RPBE run on fcc nickel, migration of the Au(Ni)–V(Ni) pair, path: the lowest for long-range travel (remark: this method missed its lab check) finished: ΔV_m (> 0 if the migration barrier rises under compression) = 1.9 Å³, strain derivative of the migration barrier for biaxial strain in the (111) plane (tensile positive), minimum over orientations = -41 meV/%, dE_m/dε for in-plane biaxial strain, (111) plane (ε > 0 in tension, max. over orientations) = -20 meV/%, (∂E_m/∂ε)_min over orientations, uniaxial stress along [100], tension positive = -81 meV/%, largest (most positive) strain coefficient of the migration energy among orientations, under uniaxial tension along [100] = 37 meV/%
HSE run on B3 aluminum arsenide, migration of the Sn(Al)–V(Al) pair, path: the lowest for long-range travel, charge -2 (remark: a rival form or path lies close; not checked against measurements) finished: ΔV_m (> 0 if the migration barrier rises under compression) = -1.5 Å³, strain derivative of the migration barrier for biaxial strain in the (001) plane (tensile positive), minimum over orientations = -67 meV/%, dE_m/dε for in-plane biaxial strain, (001) plane (ε > 0 in tension, max. over orientations) = 100 meV/%, (∂E_m/∂ε)_min over orientations, uniaxial stress along [110], tension positive = -35 meV/%, largest (most positive) strain coefficient of the migration energy among orientations, under uniaxial tension along [110] = 64 meV/%
GGA-PBEsol run on zinc-blende boron nitride, migration of the O(N)–V(N) pair, path: the lowest for long-range travel, charge +2 (remark: the pair may not be bound; a rival form or path lies close; not checked against measurements) finished: ΔV_m (> 0 if the migration barrier rises under compression) = 4.3 Å³, strain derivative of the migration barrier for biaxial strain in the (001) plane (tensile positive), minimum over orientations = -348 meV/%, dE_m/dε for in-plane biaxial strain, (001) plane (ε > 0 in tension, max. over orientations) = 131 meV/%, (∂E_m/∂ε)_min over orientations, uniaxial stress along [110], tension positive = -215 meV/%, largest (most positive) strain coefficient of the migration energy among orientations, under uniaxial tension along [110] = 165 meV/%
r²SCAN run on carbon (C) (space group Fd-3m), interstitial As diffusion, path: the lowest for long-range travel, charge -1 (remark: a change of spin could lower the barrier; a rival form or path lies close; this method missed its lab check) finished: ΔV_m (> 0 if the migration barrier rises under compression) = 2.0 Å³, strain derivative of the migration barrier for biaxial strain in the (001) plane (tensile positive), minimum over orientations = -297 meV/%, dE_m/dε for in-plane biaxial strain, (001) plane (ε > 0 in tension, max. over orientations) = 29 meV/%, (∂E_m/∂ε)_min over orientations, uniaxial stress along [110], tension positive = -483 meV/%, largest (most positive) strain coefficient of the migration energy among orientations, under uniaxial tension along [110] = 226 meV/%